Q: What does r2SCAN meta-GGA give for the orthorhombic CdSiAsP(110) surface in I2_12_12_1 (P termination above CdSi, from the bulk band edges)?
A: The electron affinity is 3.86 eV.

Q: What does r2SCAN meta-GGA give for the orthorhombic PtMg2Sr(010) surface in Cmcm (Sr termination above 2 Mg)?
A: The tensile surface stress averaged over directions is 0.6 N/m.